r²SCAN-D4/SMD//B3LYP-D4 gives H$_3$PO$_4$-induced Si-Br cleavage in Si(SiH$_3$)$_3$-Br (halogen-etched Si cluster model, aqueous) (3 additional explicit water molecules, 1 M etchant, associative mechanism) (remark: this method missed its lab check) a free energy of the pre-reaction complex with respect to the isolated reactants at 25 °C of 30.6 kJ mol⁻¹, a first transition-state free energy referenced to the reactants at infinite separation (silicon–oxygen bond formation, 25 °C) of 33.2 kJ mol⁻¹, a Gibbs free energy of the intermediate (adduct) relative to the separated reactants at 25 °C of 23.3 kJ mol⁻¹ and a free energy of the product complex with respect to the isolated reactants at 25 °C of -14.0 kJ mol⁻¹.
PBEsol gives polar orthorhombic (Pca21) ZrO2 with Lu on 3.12% of the cation sites and Ta on 3.12% of the cation sites (stress-free, one quasi-random Zr30LuTaO64 cell) (remark: not checked against measurements) an arithmetic mean of the Voigt and Reuss bulk moduli of 206 GPa and a Hill average of the shear modulus, μ$_H$ of 103 GPa.
scalar-relativistic PBE0 predicts that a single gas-phase pair of neutral Ni and I atoms (most stable electronic state found, E = 0 for the dissociated atoms) (remark: not checked against measurements) has a V(r = 2.2 Å) of -2.939 eV.
RPBE//rev-vdW-DF2 predicts that an adlayer of iPr-dad on Co/Si-terminated CoSi2(110) (1.62 nm² cell, iPr-dad: 1,4-diisopropyl-1,4-diazabutadiene) (remark: not checked against measurements; a forced packing, past saturation) has a mean energy of adsorption per adsorbed species at 3.1 nm⁻² (more negative = stronger binding, zero = unbound) of 2.24 eV.
r²SCAN+rVV10 predicts that the reaction Hf(NMe2)4 → Hf(NMe2)3* + NMe2* (Hf(NMe2)4 = tetrakis(dimethylamido)hafnium) at a full inhibitor layer of CF3COOH (bound by CF3COOH → C2O2F3* + ½ H2; 6.3 per nm²), less one molecule per cell, on clean Ru(0001) (surface cell area 1.57 nm²) (remark: the inhibitors move aside, over an unknown barrier) has a net Bader charge of the reacting Ru atom at the TS of 0.07 e, a net Bader charge of the reacting Hf atom at the TS of 2.37 e and a net Bader charge of the reacting N atom at the TS of -1.16 e.
RPA@PBEsol//r²SCAN+rVV10 gives RuCp2 adsorbed on β-Si3N4(0001) with 6.0 F and 6.0 NH per nm² (molecular adsorption, coverage 0.67 nm⁻²) (remark: not checked against measurements) a binding energy to the surface (negative if bound) of -0.35 eV.
r2SCAN predicts that an O atom (bonded to 1 Ga and 2 Zn; 3.23 Å from the defect) at an O vacancy (charge +2; the missing O was bonded to 2 In and 2 Zn; nearest metals Zn at 2.3 Å, In at 2.6 Å, Zn at 2.8 Å, In at 2.8 Å and Ga at 3.1 Å) in amorphous In-Ga-Zn oxide (In:Ga:Zn = 5:1:3) (remark: such values missed their lab check; a learned potential made the glass; includes a lasting rearrangement of the glass) has a ¹⁷O NMR quadrupolar coupling parameter C_Q of 4.63 MHz and an asymmetry parameter η of the electric field gradient tensor of 0.69.
PBE0-D3(BJ)//ωB97X-D3(BJ) gives the loss of F⁻ from ZrF$_2$Cl on gas-phase electron attachment to leave neutral ZrFCl (remark: not checked against measurements) a thermodynamic threshold (T = 0 K) of 3.52 eV.